Simulation summary

At the DFT (PBEsol) level, the band of the antisymmetric C-H stretch of CH3 bonded to In (4 modes per cell) at the reacting site after the step InMe3 → InMe2* + Me* on pristine Ru(0001) (simulation cell of 1.0 nm²) (remark: such values missed their lab check in r2SCAN+rVV10; the product may have lower forms) shows an intensity-weighted average harmonic wavenumber of 3068 1/cm.
According to rev-vdW-DF2, the band of the symmetric C-H stretch of CH3 bonded to N (one mode per cell) at the reacting site after the step SiMe3(NMe2) → SiMe3* + NMe2* on p(2×2) buckled-dimer reconstruction of clean Ge(100) (simulation cell of 1.3 nm²) (remark: the product may have lower forms) has a ν̃_harm of 2832 1/cm.
According to DFT (r2SCAN), the Al-F pair (Al_{Y}–F_{O}) in cubic Y2O3 (Ia-3) (charge 0, C1 symmetry, local vibrational mode: the highest of 2, mainly a stretch of O-Al) (remark: its lab check passed, but had no case like this; may lie within the host's longitudinal optical band) has a ν_harm of 653 1/cm and a harmonic wavenumber after ¹⁶O → ¹⁸O isotopic substitution of one oxygen atom 1.82 Å from the defect's aluminum of 646 1/cm.
At the RPBE at r2SCAN's lattice level, the P-Si pair (P_{Si}–Si_{Hf}) in hafnon (HfSiO4) (charge -1, C1 symmetry, local vibrational mode: the only one, mainly a stretch of O-P) (remark: its lab check passed, but had no case like this; may lie within the host's longitudinal optical band) shows a ν_harm of 1149 1/cm.
At the rev-vdW-DF2 level, the band of the skeletal bend at CH bonded to two C and Hf (mixed with the bend of CH bonded to two C and Hf; skeletal bend at Hf bonded to five C and three O; the higher in wavenumber of 2 such; 2 modes per cell) at the reacting site after the step O-Hf(C5H5)(NMe2)(OH)* + H2O → O-Hf(C5H5)(OH)2* + HNMe2 (earlier: HfCp(NMe2)3 binds at O-H and loses NMe2 as HNMe2, then H2O replaces the grafted group's NMe2 with OH, releasing HNMe2) on α-cristobalite SiO2(101) slab bearing 4.9 single silanols (≡Si-OH) per square nanometer of surface (simulation cell of 1.6 nm²) (remark: such values missed their lab check in r2SCAN+rVV10; the product may have lower forms) shows an intensity-weighted average harmonic wavenumber of 834 1/cm.
At the PBEsol at r2SCAN's lattice level, the Mg-C pair (Mg_{Si}–C_{i}) in 4H-SiC (4H polytype, charge +1, Cs symmetry, local vibrational mode: the highest of 8, shared by the defect's Mg and C) shows a ν_harm of 1043 1/cm.
At the HSE06 at r2SCAN's lattice level, the Si-O pair (Si_{Al}–O_{i}) in alpha-Al2O3 (charge +1, C1 symmetry, local vibrational mode: the highest of 2, an asymmetric O-O-Si stretch) (remark: its lab check passed, but had no case like this) shows a ν_harm of 1246 1/cm.
According to r2SCAN+rVV10, the band of the antisymmetric stretch of H bonded to Ge and Si (one mode per cell) at the reacting site after the step Ge2H6(g) → Ge2H5* + H* (at the two atoms of one dimer (bare Ge and bare Ge)) on clean Si(001)-2×1 (2.4 nm² cell) (remark: the product may have lower forms) has a ν̃_harm of 1694 1/cm and an ω_harm (D in place of H) of 1201 1/cm.
According to DFT (PBEsol), the band of the umbrella of CH3 bonded to C (one mode per cell) at the reacting site after the step O-H* + ZnEt2 → O-ZnEt* + C2H6 on amorphous InGaZnO4 with 6.9 OH per nm² (1.2 nm² cell) (remark: such values missed their lab check in r2SCAN+rVV10; one small patch, and a learned potential made the glass; the product may have lower forms) has a ν̃_harm of 1337 1/cm.
At the PBEsol at r2SCAN's lattice level, the Be-Si pair (Be_{Ga}–Si_{Ga}) in alpha-GaN (charge 0, Cs symmetry, local vibrational mode: the 3rd highest of 9, mainly a stretch of N-Si) (remark: may lie within the host's longitudinal optical band) shows a ν_harm of 744 1/cm.
According to DFT (r2SCAN), the B-Ga pair (B_{Al}–Ga_{Al}) in 2H-AlN (charge +1, C1 symmetry, local vibrational mode: the highest of 2) has a ν_harm of 962 1/cm, a harmonic LVM frequency for ¹⁰B instead of ¹¹B at the defect B site of 991 1/cm and a harmonic frequency ω with nitrogen-15 substituted for one nitrogen-14 atom at a distance of 1.52 Å from the defect's boron of 957 1/cm.
According to r2SCAN+rVV10, the band of the bend of CH bonded to two C and two W (mixed with the bend of CH bonded to two C and W; C-C stretch of CH bonded to two C and W; the 2nd highest in wavenumber of 5 such; one mode per cell) at the reacting site after the step RuCp2 → Ru(C5H5)* + C5H5* on bare W(110) (1.1 nm² cell) (remark: such values missed their lab check in r2SCAN+rVV10; the product may have lower forms) has a ν̃_harm of 1035 1/cm.